Simulation summary

pyrite-type cobalt phosphosulfide
functional: r²SCAN+rVV10
ρ_calc: 5.17 g cm⁻³
formation energy ΔE_cp relative to the most competing phases: 13 meV/atom
atomization energy per atom: 4.50 eV per atom
observed: CoPS (pyrite-type derivative, tetragonal): density 5.08 g/cm³ (298 K, X-ray density)

O7 Si2 Ti2 (C2/m, No. 12)
functional: r²SCAN
total magnetic moment per atom: 0.0 μB/atom